First-principles data

LiGaS2 (space group Pna21) by HSE06 => calculated minimum direct band gap 4.23 eV, density 2.90 g/cc, E$_{hull}$ (compound itself excluded from the hull) -107 meV atom⁻¹; vs expt.: band gap = 4.15 eV, density = 2.94 g/cm³ (calculated X-ray density)
Hg$_{3}$Sn (space group Pm$\bar{3}$m, cubic) by r2SCAN+rVV10 => density 12.35 g/cc, E$_{coh}$ per atom 1.32 eV atom⁻¹, total density of states (TDOS) at E$_{F}$ 0.484 per eV per atom
LaY$_{3}$SnSb$_{3}$ (space group Pm$\bar{3}$m, cubic) by r2SCAN, with independent particles => k (film, λ = 365 nm) 1.91, film refractive index at 365 nm 2.71
ScTe (space group P63/mmc) by the bands' velocities (r2SCAN, with PBEsol's spin-orbit correction) => intraband plasma energy at the r2SCAN level 2.22 eV
LiCu$_{4}$B$_{10}$C$_{10}$N$_{10}$I$_{5}$ (space group Pm, monoclinic) by r2SCAN+rVV10 => formation energy per atom -0.8 eV atom⁻¹
Cu$_{6}$GeAs (space group Fm$\bar{3}$m, cubic) by r²SCAN => logarithmic average phonon frequency ω$_{log}$ in r2SCAN 14.2 meV, clean-limit London penetration depth (r2SCAN) 31 nm, r2SCAN superconducting coherence length in the clean limit 3595 nm, twice the first moment of the Eliashberg function α²F(ω) in r2SCAN 101 meV²
BeSiSb$_{2}$ (space group Pna2$_{1}$, orthorhombic) by r²SCAN => net magnetization 0.0 Bohr magnetons per atom
Ca2MgAl3Si3P (space group Pm) by r²SCAN => V/N 21 Å³ per atom
HgAl2GeSb4 (space group I-42m) by r²SCAN => K$_{0}$ 52 GPa
Pb$_{6}$ZrO$_{8}$ (space group P2$_{1}$/c, monoclinic) by r²SCAN => G-modulus 16 GPa, tensile modulus 40 GPa
Sr$_{4}$La$_{5}$C$_{18}$ (space group C2/c, monoclinic) by r²SCAN => minimum ħω_p over polarizations 0.63 eV, plasma frequency anisotropy ω$_{p}$,mid/ω$_{p}$,max along the principal axes 0.95, solar-weighted absorptance of a planar surface 57 %, luminous transmittance in daylight (10 nm film) 90 %, quasi-static Q$_{LSPR}$ (−ε$_{1}$/ε$_{2}$) at 633 nm 0.61, reflectivity at 633 nm 40 %
Sc$_{2}$Ir$_{5}$Ge (space group Pbam, orthorhombic) by r²SCAN => K$_{0}$ 238 GPa
oP10-CrB$_{4}$ by r²SCAN => r2SCAN resistivity of a square wire of width 8 nm at 300 K, including any spin-orbit correction 39.6 μΩ·cm, electron transport relaxation time τ$_{tr}$ at 300 K (Drude model, r2SCAN, incl. any SOC correction) 65.4 fs, Ziman resistivity ρ$_{e}$-ph at T = 77 K 0.42 μΩ·cm, bare plasma frequency from the r2SCAN functional, after any correction for spin-orbit effects 2.17 eV, (1/ρ)(dρ/dT) of the phonon-limited resistivity at 300 K in r2SCAN with any SOC correction 0.583 % per K, maximum-to-minimum directional resistivity ratio from r2SCAN with any spin-orbit coupling correction 4.53
V2O5 (space group P21/m) by r2SCAN+U => density 2.90 g/cc, E$_{hull}$ (compound itself excluded from the hull) 38 meV atom⁻¹; vs expt.: V2O5 (Pmmn): density = 3.36 g/cm³ (293 K)
LuNiAs (space group F-43m) by r²SCAN => K$_{0}$ 118 GPa
InGeSiP (space group Pmm2) by r2SCAN+rVV10 => formation energy per atom -0.1 eV atom⁻¹
HgV$_{2}$O$_{6}$ (space group C2/m, monoclinic) by r2SCAN+U => K$_{0}$ 33 GPa
LiAlGe6 (space group P-1), temperature: 900, bands: hse06, carriers: holes, doping: 19 by strained cells' stresses (r2SCAN+rVV10) => longitudinal modulus used as AMSET input 134 GPa
LiInS$_{2}$ (space group R$\bar{3}$m, rhombohedral) by r²SCAN => K$_{0}$ 55 GPa
LaGaTeO6 (space group P312), (11-22) surface by r²SCAN => surface energy γ 1.2 J/m^2
SrCa$_{6}$Pd$_{3}$O$_{12}$ (space group C2, monoclinic) by r²SCAN => V/N 13 Å³ per atom
BaTiOF4 (space group Cc) by r2SCANh => calculated minimum direct band gap 5.71 eV, calculated band gap including spin-orbit coupling 5.70 eV, density 4.45 g/cc, E$_{hull}$ (compound itself excluded from the hull) 56 meV atom⁻¹
YCuO$_{3}$ (space group Pnma, orthorhombic) by r2SCAN+U => K$_{0}$ 187 GPa
Ba$_{2}$Sr$_{3}$P$_{3}$H (space group P6$_{3}$cm, hexagonal), (10$\bar{1}$3) surface plane by r²SCAN (remark: perhaps lowered by a distortion) => surface energy γ 0.6 J/m^2
Tl$_{2}$Mo$_{4}$O$_{13}$ (space group R3, rhombohedral) by r2SCAN+U => density 5.71 g/cc, E$_{hull}$ (compound itself excluded from the hull) 20 meV atom⁻¹
YGeH (space group Cmcm, orthorhombic), spin-orbit: if heavy by r²SCAN => r2SCAN resistivity of a square wire of width 8 nm at 300 K, including any spin-orbit correction 38.5 μΩ·cm
Ba$_{8}$Fe$_{7}$GaSi$_{4}$O$_{28}$ (space group P1, triclinic) by r2SCAN, with a core hole => average O 1s core-electron binding energy (CEBE) in the core-hole approach 528.90 eV, site-to-site spread in O 1s binding energy (max − min) 2.01 eV
Cs$_{5}$NiO$_{2}$(O$_{2}$)$_{2}$ (space group P1, triclinic), temperature: 300 by Boltzmann equation in r2SCAN+U => r2SCAN+U BTE mode-averaged phonon linewidth normalized by frequency at 300 K 6.97 %, κ$_{C}$/(κ$_{P}$ + κ$_{C}$) at T = 300 K (r2SCAN+U phonon BTE) 23.67 %
TiPd$_{5}$Hg$_{2}$ (space group P4/mmm, tetragonal) by r²SCAN => G-modulus 54 GPa, tensile modulus 144 GPa
Nb$_{12}$SnGe$_{3}$ (space group P$\bar{1}$, triclinic), (100) surface plane by r²SCAN => surface energy γ 1.9 J/m^2
D022-TiGa$_{3}$, (101) surface plane by r²SCAN => workfunction 4.5 eV
Fe$_{3}$Rh$_{2}$ (space group R$\bar{3}$m, rhombohedral) by r²SCAN => highest magnetic moment on any atom 3.25 Bohr magnetons, spontaneous magnetization 2.01 T, magnitude of the spin polarisation of the Fermi-level density of states 50 %, energy gain of the FM state over the most stable alternative spin configuration 216 meV per magnetic atom; vs expt.: Fe0.6Rh0.4 (alloy): saturation moment per atom = 2.26 μB (0 K)